* orthorhombic Al₃Cu₂NiSc₂Zr (space group Amm2): r2SCAN C11 137 GPa, C12 103 GPa, C13 108 GPa, C22 183 GPa, C23 65.8 GPa, C33 183 GPa
* orthorhombic Te₅V (space group Cmcm): r2SCAN+rVV10 first-neighbor distance r(Te–Te) 2.66 angstrom, shortest V–Te distance 2.83 angstrom
* monoclinic H₃O₅V₂ (space group Cm): r2SCAN+U+rVV10 total magnetic moment per atom 0.00 μ_B/atom
* orthorhombic NiSi₃Sr₂ (space group Fmmm): r2SCAN calculated electronic band gap 0.00 eV
* monoclinic Cu₂NpSe₅Sr₂ (space group C2/m): HSE06 calculated direct band gap 1.37 eV
* monoclinic CdCN₃H₆I₃ (space group Cc): r2SCAN+rVV10 C44 4.3 GPa, C55 2.8 GPa, C66 5.2 GPa, C15 0.5 GPa, C25 -1.3 GPa, C35 -2.9 GPa
* tetragonal FeMnTaTi (space group P4mm): r2SCAN EFG tensor eigenvalue Vzz for Fe -1.47 ×10²¹ V/m², Fe quadrupolar asymmetry parameter ηQ 0.00
* monoclinic CrO₆Ta₂ (space group P2₁/c): r2SCAN+U shifted to the HSE06 gap calculated offset of the absorption onset above the band gap 0.20 eV, optical absorption edge at 10 μm⁻¹ (direct transitions only) 1.64 eV, photovoltaic efficiency limit of a 0.5 μm film from direct optical transitions 25.7 %